Task: estimate the r2SCAN result for barium dissolved at low concentration in Nb2 Ta1 W2 (Cmcm, No. 63).
Answer: Ba solution enthalpy 5.15 eV, solution energy of Ba referenced to its chemical potential at saturation 5.15 eV and volume change per Ba solute atom 11.0 Å^3